At the r2SCAN+rVV10 level, the reaction O-H* + SiH3Me → O-SiH2Me* + H2 (first ligand exchange) on α-cristobalite SiO2(101) with 4.9 single silanols per nm² (1.63 nm² cell) shows a H-H distance at the transition state (a bond that the reaction forms) of 1.20 Å, a Si-O distance at the transition state (a bond that the reaction forms) of 1.87 Å, a O-H distance at the transition state (a bond that the reaction breaks) of 1.10 Å, a Si-H distance at the transition state (a bond that the reaction breaks) of 1.68 Å and a lower bound on the transition state's imaginary frequency of 1025 cm-1.